Crystal  Space group  Case  Method  Remark  Result
conversion of Ta(NH)F5* + H* to Ta(NH)F4* + HF* on the N termination of ε-TaN(10-11)  -  -  RPBE//rev-vdW-DF2  freeing the products takes more than this barrier; the barrier may be far too high, as the path may not begin at the reactant's lowest pose; only an estimate, as no saddle converged; a reactant or product has no intact minimum  transition-state energy relative to the separately adsorbed reactants 1.38 eV
gas-phase reaction NHI2 → NHI + I  -  -  PBE0-D3(BJ)  -  N-I internuclear distance to the outgoing ligand in the undissociated reactant 2.070 Å; total Mayer-Wiberg bond order to the leaving ligand 0.96; relaxed force constant (1/compliance constant) of the scissile bond 212 N/m; Bader charge of the leaving ligand in the reactant 0.28 e; electronic dissociation energy to unrelaxed fragments 166 kJ/mol
aqueous conversion of [Sn(HO2)(OH)4(H2O)]⁻ (octahedral, singlet, ligand bound by 1 O, protonated at O) to [Sn(H2O2)(OH)5]⁻ (octahedral, singlet, ligand bound by 1 OH, protonated at O and coordinated O)  -  balanced by liquid water; ligand, in any protonation state: peroxide  PBE0-D3(BJ)/SMD//B3LYP-D4 with no outer waters  not checked against measurements  Gibbs energy change under standard-state conditions at 25 °C 6.7 kJ/mol
clean CoSi2(111) surface with Si–Co–Si trilayer termination  -  surface Co atom (bonded to 7 Si, and to O of the adsorbate; 0.6 Å below the adsorbate-free surface's top heavy atom) beside reacted H2O2 (split into OH (on Si) and OH (on Co and Si)), coverage 0.91 per nm²  RPBE ΔSCF on r2SCAN+rVV10 geometries  its lab check passed, but had no case like this; its calibration, in a metal, may not carry over; other products may be lower  Co 2p3/2 binding energy (referenced to the Fermi level, calibrated to one measured line) 778.29 eV
polar orthorhombic (Pca21) ZrO2 with Lu on 6.25% of the cation sites and compensating vacancies on 1.56% of the O sites  -  stress-free, one quasi-random Zr30Lu2O63 cell  DFT (PBEsol)  -  average low-frequency dielectric constant at constant strain 26.1; ε_11^S (static, a = long axis) 22.2; ε_22^S (static) 28.0; κ along the polar axis c (static, fixed strain) 28.2
beta-Ga2O3  C2/m  As at the O position, on the O site with 4 Ga neighbours at a mean 2.01 Å, net spin 1 μB at charge +4 and 0 μB at charge +3  r2SCAN meta-GGA  it has rearranged away from the named sites; one charge is never the lowest (negative U); an unsure charge correction; one vibration describes it poorly; such barriers missed their lab check, and real ones can be far lower  classical thermal barrier for electron capture from the 1D configuration-coordinate model, starting charge state +4 0.22 eV; Marcus activation energy for electron capture by the defect in charge state +4 0.06 eV
SiF⁺ + SH⁻ channel in the electron-impact ion-pair dissociation of gas-phase SiF(SH)  -  -  ωB97M-V//ωB97X-D3(BJ)  not checked against measurements  thermochemical reaction threshold ΔE(0 K) 8.70 eV
amorphous oxide of In and Zn in the atomic ratio 2:1  -  In atom (bonded to 6 O; 3.92 Å from the defect) at interstitial H (charge +1; as a hydroxyl; nearest metals Zn at 2.4 Å, In at 2.7 Å, In at 2.7 Å, Zn at 2.8 Å and In at 2.9 Å)  LAK on r2SCAN geometries  such values missed their lab check, which had only other elements; a learned potential made the glass; includes a lasting rearrangement of the glass  quadrupole coupling constant C_Q of ¹¹⁵In -129 MHz